Calculated properties

Calculations on a neutral Pd vacancy (site 3 of 3) in Lu3Pd4 (R-3) (28-atom cell) with DFT-HSE06 yield a density of states within about 0.4 eV of the Fermi energy of 0.389 states/eV per atom.
Calculations on tetragonal Au2 Mg1 Sc3 (P4/mmm, No. 123) with vdW-DF-C09 yield a density of states within about 0.4 eV of the Fermi energy of 0.925 states/eV per atom.
Calculations on a neutral Mo vacancy (site 2 of 3) in TaW2Mo3C3 (Cm) (27-atom cell) with OFR2 yield a density of states within about 0.4 eV of the Fermi energy of 0.432 states/eV per atom.
Calculations on a neutral Al-on-Pd antisite (12-fold site) in Pd3Al (P4/mbm) (32-atom cell) with DFT-r2SCAN yield a density of states within about 0.4 eV of the Fermi energy of 0.377 states/eV per atom.